[r2SCAN meta-GGA] non-crystalline InGaZnO4 formed by cooling at 3 kelvin per picosecond, O atom (bonded to 2 In and 1 Ga; 2.02 Å from the defect) at interstitial H (charge +1; as a hydroxyl; nearest metals Zn at 2.6 Å, Ga at 2.6 Å, Zn at 2.7 Å, In at 2.8 Å and In at 3.2 Å) (remark: such values missed their lab check; a learned potential made the glass; includes a lasting rearrangement of the glass): quadrupole coupling C_Q of ¹⁷O = 4.44 MHz, field-gradient asymmetry η = 0.70